First-principles data

crystal; symmetry; method; result
yttrium platinum germanide Y2PtGe2; P4/mbm, tetragonal; r2SCAN meta-GGA; "interband ε2 (3 eV) 17; interband ε2 (5 eV) 9.7"
gadolinium platinum aluminum silicide Gd2PtAl6Si4; R-3m, rhombohedral; r2SCAN meta-GGA; "electrons per atom (filled shells, Al 3p) 2.0; band centre from the Fermi level (filled shells, Al 3p) -4.50 eV; electrons per atom (filled shells, Si 3p) 3.2; band centre from the Fermi level (filled shells, Si 3p) -3.26 eV"
Fe-Co-Rh compound FeCoRh2; I-4m2, tetragonal; r2SCAN meta-GGA; "site moments (Fe) 3.26 μB; site moments (Co) 2.20 μB"
sodium silver protactinium telluride Na2AgPaTe4; P2/m, monoclinic; r2SCAN+rVV10; "electron mass (along b) 5.3 m_e; electron mass (at 5° from [101]) 13 m_e"